DFT results

crystal  space group  system  method  result
Mg2Ni10As3P  #5  +1.5% biaxial strain parallel to (010)  SCAN+rVV10  mean density of states in a window of roughly ±0.4 eV centred on EF 0.591 states/eV per atom
Ta2MnCuPt12  I4/mmm  -0.5% biaxial strain in the (001) plane  r2SCAN  mean density of states in a window of roughly ±0.4 eV centred on EF 0.573 states/eV per atom; electron spin polarization in an energy window around EF 6.03 %; largest local magnetic moment (spin contribution) 4.142 μ_B
TaMoN2  Pmm2  Pmm2 order with 17% unlike pairs  BEEF-vdW  mean density of states in a window of roughly ±0.4 eV centred on EF 0.365 states/eV per atom
Sr3Ag2Zn2P4  #164  -  PBEsol  mean density of states in a window of roughly ±0.4 eV centred on EF 0.115 states/eV per atom
VPtGa  #63  under uniaxial strain of -3% in the [010] direction  PBEsol  mean density of states in a window of roughly ±0.4 eV centred on EF 0.898 states/eV per atom; largest local magnetic moment (spin contribution) 1.219 μ_B; stress along the uniaxial loading direction (positive for tension) -7.212 GPa
W6Cu7  #166  under uniaxial strain of +1% in the [1-100] direction  PBEsol  mean density of states in a window of roughly ±0.4 eV centred on EF 0.716 states/eV per atom; E_strain 0.648 meV atom⁻¹; stress along the uniaxial loading direction (positive for tension) 1.812 GPa
TiNbCo4  #51  -  PBEsol  mean density of states in a window of roughly ±0.4 eV centred on EF 1.440 states/eV per atom; electron spin polarization in an energy window around EF -6.36 %; largest local magnetic moment (spin contribution) 0.247 μ_B; relative energy E_rel (reference: F-43m ordering) 1.096 meV atom⁻¹
Co3GeSi  #63  spin polarization neglected  PBEsol  mean density of states in a window of roughly ±0.4 eV centred on EF 0.920 states/eV per atom; ΔE vs. the FM-initialized calculation 13.15 meV per Co atom